We ran scalar-relativistic CCSD(T) on the scandium–platinum neutral-atom pair in isolation (lowest electronic state found, relative to the separate atoms) (remark: not checked against measurements; lacks spin-orbit coupling, which matters here) and found that its pair potential V(r) at r = 1 Å is 143.6 eV, its pair potential V(r) at r = 1.1 Å is 87.78 eV, its pair potential V(r) at r = 1.2 Å is 53.13 eV, its pair potential V(r) at r = 1.3 Å is 31.37 eV, its pair potential V(r) at r = 1.4 Å is 17.48 eV and its pair potential V(r) at r = 1.5 Å is 8.686 eV.

When the arsenic–silver neutral-atom pair in isolation (lowest electronic state found, relative to the separate atoms) is calculated with scalar-relativistic PBE0 (remark: not checked against measurements), the pair potential V(r) at r = 0.8 Å is 449.1 eV, the pair potential V(r) at r = 0.9 Å is 282.3 eV, the pair potential V(r) at r = 1 Å is 175.1 eV, the pair potential V(r) at r = 1.1 Å is 108.2 eV, the pair potential V(r) at r = 1.2 Å is 67.29 eV and the pair potential V(r) at r = 1.3 Å is 42.04 eV.

When the tin–iodine neutral-atom pair in isolation (lowest electronic state found, relative to the separate atoms) is calculated with scalar-relativistic LDA (remark: not checked against measurements), the pair potential V(r) at r = 0.35 Å is 9599.5 eV, the pair potential V(r) at r = 0.4 Å is 6716.9 eV, the pair potential V(r) at r = 0.45 Å is 4864.9 eV, the pair potential V(r) at r = 0.5 Å is 3599.8 eV, the pair potential V(r) at r = 0.6 Å is 2029.7 eV and the pair potential V(r) at r = 0.7 Å is 1192.2 eV.

We ran scalar-relativistic LDA on an isolated pair of neutral F and Ne atoms (lowest electronic state found, relative to the separate atoms) (remark: not checked against measurements) and found that its pair potential V(r) at r = 0.3 Å is 955.9 eV, its pair potential V(r) at r = 0.35 Å is 659.8 eV, its pair potential V(r) at r = 0.4 Å is 463.4 eV, its pair potential V(r) at r = 0.45 Å is 328.8 eV, its pair potential V(r) at r = 0.5 Å is 236.3 eV and its pair potential V(r) at r = 0.6 Å is 126.8 eV.

We ran scalar-relativistic Hartree-Fock on the barium–hafnium neutral-atom pair in isolation (lowest electronic state found, relative to the separate atoms) (remark: not checked against measurements) and found that its pair potential V(r) at r = 0.4 Å is 8523.9 eV, its pair potential V(r) at r = 0.45 Å is 5883.1 eV, its pair potential V(r) at r = 0.5 Å is 4198.4 eV, its pair potential V(r) at r = 0.6 Å is 2296.6 eV, its pair potential V(r) at r = 0.7 Å is 1317.8 eV and its pair potential V(r) at r = 0.8 Å is 787.6 eV.

We ran scalar-relativistic r²SCAN on the aluminum–chromium neutral-atom pair in isolation (lowest electronic state found, relative to the separate atoms) (remark: not checked against measurements) and found that its pair potential V(r) at r = 0.45 Å is 893.5 eV, its pair potential V(r) at r = 0.5 Å is 659.6 eV, its pair potential V(r) at r = 0.6 Å is 388.5 eV, its pair potential V(r) at r = 0.7 Å is 247.8 eV, its pair potential V(r) at r = 0.8 Å is 162.2 eV and its pair potential V(r) at r = 0.9 Å is 103.9 eV.

When the phosphorus–argon neutral-atom pair in isolation (lowest electronic state found, relative to the separate atoms) is calculated with scalar-relativistic r²SCAN (remark: not checked against measurements), the pair potential V(r) at r = 0.45 Å is 903.2 eV, the pair potential V(r) at r = 0.5 Å is 673.8 eV, the pair potential V(r) at r = 0.6 Å is 404.6 eV, the pair potential V(r) at r = 0.7 Å is 263.9 eV, the pair potential V(r) at r = 0.8 Å is 180.9 eV and the pair potential V(r) at r = 0.9 Å is 124.3 eV.

When the krypton–tungsten neutral-atom pair in isolation (lowest electronic state found, relative to the separate atoms) is calculated with scalar-relativistic CCSD(T) (remark: not checked against measurements), the pair potential V(r) at r = 0.6 Å is 1645.1 eV, the pair potential V(r) at r = 0.7 Å is 926.4 eV, the pair potential V(r) at r = 0.8 Å is 557.1 eV, the pair potential V(r) at r = 0.9 Å is 348.1 eV and the pair potential V(r) at r = 1 Å is 222.8 eV.

We ran scalar-relativistic ωB97M-V on the fluorine–zirconium neutral-atom pair in isolation (lowest electronic state found, relative to the separate atoms) (remark: not checked against measurements) and found that its pair potential V(r) at r = 0.45 Å is 997.3 eV, its pair potential V(r) at r = 0.5 Å is 744.8 eV, its pair potential V(r) at r = 0.6 Å is 424.7 eV, its pair potential V(r) at r = 0.7 Å is 240.0 eV, its pair potential V(r) at r = 0.8 Å is 136.0 eV and its pair potential V(r) at r = 0.9 Å is 78.50 eV.

When an isolated pair of neutral Tc and Pd atoms (lowest electronic state found, relative to the separate atoms) is calculated with scalar-relativistic PBE0 (remark: not checked against measurements), the pair potential V(r) at r = 1.3 Å is 44.48 eV, the pair potential V(r) at r = 1.4 Å is 27.23 eV, the pair potential V(r) at r = 1.5 Å is 16.75 eV, the pair potential V(r) at r = 1.6 Å is 10.17 eV, the pair potential V(r) at r = 1.8 Å is 2.460 eV and the pair potential V(r) at r = 2 Å is -0.930 eV.

We ran scalar-relativistic r²SCAN on an isolated pair of neutral Rb and Sb atoms (lowest electronic state found, relative to the separate atoms) (remark: not checked against measurements) and found that its pair potential V(r) at r = 1.3 Å is 75.42 eV, its pair potential V(r) at r = 1.4 Å is 52.41 eV, its pair potential V(r) at r = 1.5 Å is 36.42 eV, its pair potential V(r) at r = 1.6 Å is 25.32 eV, its pair potential V(r) at r = 1.8 Å is 12.30 eV and its pair potential V(r) at r = 2 Å is 6.034 eV.

We ran scalar-relativistic MP2 on an isolated pair of neutral Si and Se atoms (lowest electronic state found, relative to the separate atoms) (remark: not checked against measurements) and found that its pair potential V(r) at r = 1.8 Å is -4.452 eV and its pair potential V(r) at r = 2 Å is -5.645 eV.

We ran scalar-relativistic CCSD(T) on the beryllium–krypton neutral-atom pair in isolation (lowest electronic state found, relative to the separate atoms) (remark: not checked against measurements) and found that its pair potential V(r) at r = 0.8 Å is 89.79 eV, its pair potential V(r) at r = 0.9 Å is 61.22 eV, its pair potential V(r) at r = 1 Å is 41.76 eV, its pair potential V(r) at r = 1.1 Å is 28.38 eV, its pair potential V(r) at r = 1.2 Å is 19.30 eV and its pair potential V(r) at r = 1.3 Å is 13.22 eV.

When the fluorine–calcium neutral-atom pair in isolation (lowest electronic state found, relative to the separate atoms) is calculated with scalar-relativistic CCSD(T) (remark: not checked against measurements), the pair potential V(r) at r = 0.9 Å is 50.57 eV, the pair potential V(r) at r = 1 Å is 31.42 eV, the pair potential V(r) at r = 1.1 Å is 19.43 eV, the pair potential V(r) at r = 1.2 Å is 11.16 eV, the pair potential V(r) at r = 1.3 Å is 5.234 eV and the pair potential V(r) at r = 1.4 Å is 1.077 eV.

When the barium–lutetium neutral-atom pair in isolation (lowest electronic state found, relative to the separate atoms) is calculated with scalar-relativistic CCSD(T) (remark: not checked against measurements; less sure, as one determinant describes the pair poorly), the pair potential V(r) at r = 2 Å is 7.620 eV and the pair potential V(r) at r = 2.8 Å is 0.206 eV.

We ran scalar-relativistic r²SCAN on the zinc–technetium neutral-atom pair in isolation (lowest electronic state found, relative to the separate atoms) (remark: not checked against measurements; r2SCAN's free Tc atom has a configuration that isn't the lowest in CCSD(T)) and found that its pair potential V(r) at r = 1 Å is 132.9 eV, its pair potential V(r) at r = 1.1 Å is 85.02 eV, its pair potential V(r) at r = 1.2 Å is 54.67 eV, its pair potential V(r) at r = 1.3 Å is 35.42 eV, its pair potential V(r) at r = 1.4 Å is 23.26 eV and its pair potential V(r) at r = 1.5 Å is 14.81 eV.